Computed values

CaGa3Al(100) slab (space group I4mm, no. 107), 13.0 Å thin film by PBEsol → work function 3.95 eV
WSi2C3(100) slab (space group Imm2, no. 44), 9.1 Å thin film by r²SCAN → work function 4.75 eV
La4YCu5 (space group P4/mmm), (110) surface, 7.5 Å film by HSEsol (remark: doubtful: the cells may differ in a second way, such as a distortion that only some of them made, so their differences needn't come from the stated change) → work function 2.98 eV
Sc5MoN6(010) slab (space group C2/m, no. 12), 4.7 Å thin film by HSE06 (remark: doubtful) → work function 2.24 eV
PdTl2(101) slab (space group I4/mcm, no. 140), 8.7 Å thin film by SG4 → work function 3.80 eV
Sc2NiAg(110) slab (space group P4/mmm, no. 123), 9.0 Å thin film by HSE06 → work function 3.32 eV
HfTaC2(001) slab (space group P4/nmm, no. 129), 9.0 Å thin film by PBEsol → work function 3.49 eV
MoCo2, (001) film, ~8 Å slab cut parallel to {0001} of the hexagonal parent structure, with Al occupying the outermost Co sites by vdW-DF2 → work function 4.67 eV
HfPt3Pd4 (space group Immm), (100) surface, 9.8 Å film by LDA → work function 5.09 eV
Sr2InSn(110) slab (space group Fm-3m, no. 225), 8.5 Å thin film by r²SCAN → work function 3.28 eV
CrB-type vanadium monoboride(100) slab, 7.5 Å thin film by SCAN+rVV10 → work function 4.26 eV
HfNi4P2(001) slab (space group P42/mnm, no. 136), 5.3 Å thin film by HSE06 → work function 4.52 eV
Zr2TaC2N(11-20) slab (space group P3m1, no. 156), 9.7 Å thin film by PBEsol → work function 3.33 eV
tin carbide (SnC) (space group R-3m, no. 166), (11-20) face, 5.3 Å thin film by PBEsol → work function 4.00 eV
Pt4Ni3Ga(100) slab (space group I4/mmm, no. 139), 9.6 Å thin film by PBEsol → work function 5.29 eV
Fe3Ni4Ga(100) slab (space group I4/mmm, no. 139), 5.3 Å thin film by PBEsol → work function 4.73 eV
YCu4As2 (space group P42/mnm), (001) surface, 9.7 Å film by r²SCAN → work function 4.01 eV
Ti6In2O(10-10) slab (space group P-3m1, no. 164), 5.1 Å thin film by LDA → work function 4.28 eV
Pd3Ag (space group Pm-3m), (111) surface, 11.3 Å film by r²SCAN → work function 5.05 eV
La3Pd2NiSn3 (space group P-62m), (10-10) surface, 19.7 Å film by HSE12s → work function 2.70 eV
Nb10Mo(001) slab (space group C2/m, no. 12), 12.3 Å thin film by HSE06 → work function 3.78 eV
Zr3TaS8 (space group R-3m, no. 166), sheet, 2-layer slab by HSE12 → work function 5.23 eV
TaCoNiSi3 (space group R3m), (11-20) surface, 3.9 Å film by PBEsol → work function 4.56 eV
IrPd2Zn5(100) slab (space group I4/mmm, no. 139), 3.9 Å thin film by r²SCAN → work function 4.27 eV
Rh3Sn (space group I4/mmm), (100) surface, 4.0 Å film by PBEsol → work function 4.77 eV
PdIn (space group P213), (001) surface, 10.4 Å film by PBEsol → work function 4.40 eV
PdSn, (110) film, ~10 Å thick, outermost Sn replaced by Pb by rev-vdW-DF2 → work function 4.24 eV
Zr2MoGe2(100) slab (space group P4/mbm, no. 127), 13.6 Å thin film by HISS+SOC → work function 3.96 eV
MgScNi(10-10) slab (space group P-62m, no. 189), 12.1 Å thin film by PBEsol → work function 3.46 eV
Ca2Au2Zn, (100) film, about 11 Å thick (on the ordered crystal's own axes), with Ba for the outermost Ca by LDA → work function 2.51 eV
BaCu2P2(100) slab (space group P4/nmm, no. 129), 4.2 Å thin film by HSE06 → work function 3.32 eV
ScPt2In, (110) film, about 7 Å thick, with Sn for the outermost In by r²SCAN (remark: doubtful) → work function 4.27 eV